Si3Ge (P-4m2) with Pb on 6.25% of the Ge sites (7.5×10²⁰ cm⁻³), ordered alloy, periodic array of neutral dopants, at the undoped r2SCAN lattice, site symmetry -42m by r²SCAN (remark: not checked against measurements) -> ⟨dNN⟩ around Pb 2.575 Å, Pb offset from the regular lattice position 0.00 Å, mean undoped-host bond length at the substitution site 2.396 Å